Computed values

crystal; symmetry; system; theory; result
SrCu2Al; P63/mmc; (11-24) surface; DFT-PBEsol; E_surf 1.07 J m-2
K4BC7SCl; P3m1; -; DFT-HSE06; calculated E_gap 0.35 eV
CoNiBe3; I4mm; -; DFT-r2SCAN; "electrical resistivity due to phonon scattering at 300 K in the direction of highest conductivity, calculated with r²SCAN 7.26 μΩ cm; ρ_max/ρ_min over crystal directions in r2SCAN 1.41; ρph(77 K) from Ziman's resistivity formula 0.63 μΩ cm; r2SCAN relative temperature coefficient of the electron-phonon resistivity, d(ln ρ)/dT, at 300 K 0.449 % per K; Drude relaxation time at 300 K (r2SCAN) 27.4 fs; plasma energy ħω_p (r2SCAN) 4.72 eV"
K3Ag3Ba3P4Se16; I2_13; temperature: 300; Boltzmann equation in PET-MAD, on a structure that the potential relaxed and DFT didn't; "off-diagonal share of the lattice thermal conductivity at 300 K in an MLIP-based BTE calculation 45.03 %; four-phonon scattering rate normalized to the total rate for heat-carrying phonons at 300 K (BTE with MLP force constants) 17.5 %; phonon mean free path at 50% cumulative lattice thermal conductivity at 300 K (BTE, machine-learning potential) 27.9 nm; BTE-calculated a-axis lattice thermal conductivity κL at T = 300 K using a machine learning potential (MLP) 0.44 W m-1 K-1; lattice contribution to the thermal conductivity along b at 300 K (Boltzmann transport, ML interatomic potential) 0.44 W m-1 K-1; κL along c at 300 K (MLIP-BTE) 0.44 W m-1 K-1"
KBa2SnBiH2(CN2); P3m1; -; HSE06 with spin-orbit coupling; "fraction of the CBM spin texture along a single axis (HSE06) 50 %; conduction-band-edge spin splitting calculated with HSE06 86 meV; HSE06+SOC band gap 0.87 eV; spin splitting at the top of the valence band with the HSE06 hybrid functional 0.000 meV; HSE06 k-linear spin-splitting coefficient at the VBM 0.01 eV Å; linear-in-k spin-splitting parameter of the conduction band edge from HSE06 2.11 eV Å"
RhPtSi; F-43m; -; DFT-r2SCAN; bulk modulus B0 233 GPa
KTlBi2Te4; R-3m; temperature: 600, bands: hse06, carriers: holes, doping: 19; perturbation theory (r2SCAN); optical dielectric constant (AMSET input) 14.4
NiPd3O8; P-3m1; -; DFT-r2SCAN; heat of formation -0.53 eV/atom